Task: estimate the PBE+D3(BJ) result for Hf2SSe2Te (Cm) (-2.4% uniaxial strain along [001]).
Answer: volume 24.7 Å³ per atom